Computed values

Q: What does r2SCAN give for Mn_Al substitutional defect at the coincidence-site interface of NiAl(110) and cubic (3C) SiC(111) with Si termination (solute occupying the most compressed Al site, one per 1.16 nm², surface cells matched 10:14, rotated by 10.9°, SiC strained 1.4% and -0.6%) (remark: not checked against measurements; an idealized interface, with no sites tried inside the SiC)?
A: The E$_{seg}$ relative to a substitutional site in bulk NiAl (negative if bound) is 0.05 eV.

Task: estimate the PBEsol result for Mn substituting for Al at the coincidence interface of NiAl(110) with N-terminated wurtzite AlN(000$\bar{1}$) (one solute atom per 0.93 nm², with AlN strained 3.7% and -2.7% to fit a 8:11 surface-cell match at 12.4° rotation) (remark: not checked against measurements; an idealized interface, with no sites tried inside the AlN).
Answer: segregation energy at the most stable site, relative to a substitutional site in bulk NiAl (negative = favorable segregation) 0.00 eV